Calculated properties

DFT (PBEsol) run on tetragonal PtAl4Ge (platinum aluminum germanide) (P4/mmm, #123), (101) facet, slab thickness = 13.8 Å finished: γ_surf = 0.99 J/m^2
DFT (PBEsol) run on MnRhCoZn (F-43m), (110) surface, 6.1 Å film finished: density of states within about 0.2 eV of the Fermi energy = 1.120 states/eV per atom, spin polarization near EF = 25.98 %, largest atomic spin magnetic moment = 3.364 μB
hybrid DFT (HSE06) run on tetragonal Sc-Mo compound Sc3Mo4 (100) (I4/mmm, #139), slab thickness = 6.3 Å finished: theoretical band-gap energy = 0.00 eV
HISS run on tetragonal KNa2CrO4 (potassium sodium chromium oxide) (I-42m, #121), (100) facet, slab thickness = 5.7 Å finished: theoretical band-gap energy = 3.64 eV
DFT (PBEsol) run on RaB2SnO6 (R-3), S substituting for O, 1 in 18 finished: substitutional energy = 3.41 eV
optB88-vdW run on orthorhombic In2AlP3 (indium aluminum phosphide) (C222_1, #20), neutral P vacancy (VP) (next to 2 Al and 2 In), 24-atom cell, chemical potentials of the pure elements (remark: doubtful: it includes the strain energy of another functional's geometry) finished: formation enthalpy = 2.85 eV
PBEsol+DMFT run on rhombohedral Co-Ag-Cu compound Co2AgCu (11-20) (R-3m, #166), slab thickness = 6.5 Å finished: largest paramagnetic-state d-shell local moment at long times = 1.644 μB, largest equal-time local magnetic moment of any d shell = 1.869 μB, quasiparticle mass enhancement 1/Z = 5.752
HSE03 run on cubic Sc-Cu-In compound ScCu4In (F-43m, #216), Ag-on-Cu substitution (AgCu), substituted fraction x = 1/16 finished: density of states within about 0.4 eV of the Fermi energy = 0.199 states/eV per atom